Computed values

CdCr₂Te₄ (Fd3̄m) | DFT-PBEsol | bulk modulus K: 57 GPa